Calculated properties

Hf1 O4 Zr1 (Pc), O_i–O_i center, polar orthorhombic phase, Hf and Zr in alternate (001) planes, charge +2, at a 3-fold site of O, C1 symmetry, local vibrational mode: the highest of 3, mainly a stretch of O-O | r2SCAN (remark: its lab check passed, but had no case like this; the structure may be metastable in r2SCAN) | harmonic vibrational frequency: 942 cm^-1 | harmonic vibrational frequency (96-site supercell, single k-point): 951 cm^-1 | harmonic vibrational wavenumber with ¹⁸O replacing ¹⁶O at two sites, a nearby O and the defect O of 3 having the shortest nearest-neighbor distance: 914 cm^-1 | harmonic wavenumber after ¹⁶O → ¹⁸O isotope substitution at an O site 1.46 Å from the defect O atom: 920 cm^-1
monoclinic Ga2O3, N_O–S_O center, charge 0, spin 1/2, on the O site with 3 Ga at a mean 1.91 Å and the O site with 3 Ga at a mean 1.87 Å, about C1 symmetry, nucleus: N with 3 Ga at 1.86 to 1.94 Å, part of the defect and with the most spin | HSE06 (remark: this charge is never the stable one) | principal component of A(¹⁴N) with the smallest absolute value: -7.49 MHz | nitrogen-14 hyperfine interaction tensor eigenvalue with the middle absolute value: -7.57 MHz | largest-magnitude principal value of the ¹⁴N hyperfine tensor: 115 MHz | core contribution to A_iso(¹⁴N): -41.5 MHz
α-cristobalite SiO2(101) surface with 4.9 single silanol groups per nm², band of the Si-O stretch of O bonded to Si and Zn (one mode per cell) at the reacting site after the step O-SiMe3* + ZnEt2 → O-ZnEt* + SiMe3Et (earlier: SiMe3(NMe2) binds at O-H and loses NMe2 as HNMe2), 1.6 nm² surface cell | rev-vdW-DF2 (remark: the product may have lower forms) | bond length averaged over the stretching bonds: 1.595 Å
a C vacancy near the interface of SiO2 on 4H-SiC(1-100), 2.0 Å into the 4H-SiC from interface 1, at a site bonded to 4 Si | TASK (remark: one site in one model; a metastable level in HSE06; the same calculation in HSE06 missed its lab check) | E_t − E_v (0/-1), 4H-SiC: 2.74 eV | E_t − E_v (-1/-2), 4H-SiC: 2.58 eV
otherwise clean GaN(10-10) under +1.5% in-plane strain, reaction NH3(g) + CH3* → NH2* + CH4(g) (exchange with a surface group; the molecule's H atom bonds to the surface group's C atom, and the rest of the molecule stays on the surface) at a surface Ga atom, N-H at a neighbouring site, 1.35 nm² periodic surface cell | RPBE//r²SCAN+rVV10 (remark: not checked against measurements; includes a rearrangement after desorption) | product desorption energy: -0.62 eV
clean, distorted cubic TaN(100) surface, W atom (bonded to 6 C) of intact adsorbed W(CO)6, adsorbate coverage of 0.65 per nm² | PBEsol ΔSCF on r²SCAN+rVV10 geometries (remark: its lab check passed, but had no case like this; the thin slab distorts; the surface is metastable, as it has a lower form; a lower magnetic state wasn't used; the slab is probably too thin, so it may be 0.4 eV off; its calibration, in a metal, may not carry over; less sure for a transition metal in a compound) | W 4f7/2 core-level binding energy (CLBE, Fermi-level reference, aligned to one measured peak): 31.44 eV
F in-diffusion at Sc-terminated ScSi(010), axes c < a < b, 10.3×10¹⁴ F atoms/cm² adlayer (6 per cell), weakest-bound atom, others on the surface, most stable surface site → most stable site ≤ 2.15 Å deep | BEEF-vdW + harmonic transition-state theory on rescaled rev-vdW-DF2 geometries and vibrations (remark: not checked against measurements; rough, as the saddle is mainly a motion of other atoms; the saddle leads to a state with another adatom moved) | log10 k (k in s⁻¹) at 200 °C: 1.7 | log10 k (k in s⁻¹) at 300 °C: 3.7 | log10 k (k in s⁻¹) at 400 °C: 5.0
clean Ag(111), band of the skeletal bend at N bonded to two Ag and two C (mixed with the rock of CH3 bonded to N; one mode per cell) at the reacting site after the step SiMe3(NMe2) → SiMe3* + NMe2*, 1.2 nm² surface cell | r²SCAN+rVV10 (remark: such values missed their lab check in r2SCAN+rVV10; the product may have lower forms) | harmonic frequency: 479 cm^-1 | harmonic frequency with H replaced by D: 401 cm^-1